Computed values

Compound, Symmetry, Theory, Computed energy gap [eV]
Au2SrO4, I41/a, HSE06, 3.3